First-principles data

Zr3Ni2Si4 (C2/m) / PBEsol / density of states within about 0.4 eV of the Fermi level: 0.402 states/eV per atom
rhombohedral AgCu2Sc4Zn (R-3m, no. 166), Pt_Cu, 1 in 8 / HSE06 / density of states within about 0.4 eV of the Fermi level: 0.569 states/eV per atom
tetragonal BiCCaLa2 (P4/mmm, no. 123), neutral V_Bi, 30-atom cell / SOGGA / density of states within about 0.4 eV of the Fermi level: 0.687 states/eV per atom
rhombohedral Cd5Se8Sn3 (R-3m, no. 166), neutral Sn_Cd (site 2 of 3), 32-atom cell / r2SCAN / density of states within about 0.4 eV of the Fermi level: 0.124 states/eV per atom
orthorhombic O6Ti2V (C222, no. 21), Cr_V, 1 in 4 / HSE06 / density of states within about 0.4 eV of the Fermi level: 0.000 states/eV per atom / net spin moment of the cell: 5 μB / largest spin moment on one atom: 1.584 μB
rock-salt SSc (Fm-3m, no. 225), Cr_Sc, 1 in 16 / MS-B86bl / density of states within about 0.4 eV of the Fermi level: 0.517 states/eV per atom / spin polarisation near the Fermi level: 1.97 % / net spin moment of the cell: 4.158 μB / largest spin moment on one atom: 4.023 μB
K2MgCoH6 (P-3), neutral H interstitial, 30-atom cell / optB88-vdW / density of states within about 0.4 eV of the Fermi level: 0.211 states/eV per atom
hexagonal CoRu3 (P-6m2, no. 187), neutral C_i, 36-atom cell / r2SCAN / density of states within about 0.4 eV of the Fermi level: 0.840 states/eV per atom / spin polarisation near the Fermi level: -10.70 % / largest spin moment on one atom: 1.857 μB